We ran r2SCAN meta-GGA on HfGe2 (space group Cmcm) (wavelength: 633, thickness: 10) and found that its yellowness b* is 3, its chroma C* is 3, its share of sunlight that a flat surface absorbs is 42 %, its transmittance of daylight through a film 10 nm thick is 18 %, its width of the hyperbolic range of photon energy is 0.00 eV and its contrast of the reflectance between polarisations at 633 nm is 7 points.
We ran DFT (PBEsol) on YGe₂ (space group No. 65) (wavelength: 633, thickness: 10) and found that its yellowness b* is 4, its chroma C* is 4, its share of sunlight that a flat surface absorbs is 36 %, its transmittance of daylight through a film 10 nm thick is 21 %, its width of the hyperbolic range of photon energy is 0.00 eV and its contrast of the reflectance between polarisations at 633 nm is 8 points.